Computed values

compound	symmetry	method	elongation of the equilibrium crystal shape	Wulff shape flatness	relative area of the most exposed facet family in the Wulff construction [%]	mean surface energy of the equilibrium morphology [J m-2]	formation energy of a 5 nm nanoparticle [eV per atom]	Wulff shape sphericity Ψ	observed
stannite copper cadmium tin selenide	-	r2SCAN+rVV10	1	1.38	25	0.54	-0.330	0.94	-
TiO2-II	Pbcn	r2SCAN	1.073	1.09	54	1.09	-3.230	0.94	TiO2 (rutile, P42/mnm): mean surface energy = 2.2 J/m² (calorimetry)
HfAu3	Pmmn, No. 59	r2SCAN	1.1	1.14	28	1.36	-0.312	0.95	-
Ni(C2H3N)2Br2·4H2O	P21/c, No. 14	r2SCAN+rVV10	1.48	1.02	31	0.21	-0.552	0.868	-